First-principles data

At the RPBE ΔSCF on r²SCAN+rVV10 geometries level, an F atom (bonded to Ti, and to Mo of the surface; one of 3 alike) of intact adsorbed TiF4 on clean (110) surface of molybdenum (θ = 0.89 nm⁻²) (remark: not checked against measurements) shows a core-level F 1s binding-energy shift (relative to F bonded to Ti in gaseous TiF4, after adding the adsorbate-free surface's work function) of -3.80 eV.